First-principles data

Formula, Symmetry, System, Functional, Volume [Å³ per atom]
PbCd5S2Se4, Cm, -0.75% uniaxial strain along [010], DFT-r2SCAN, 29.0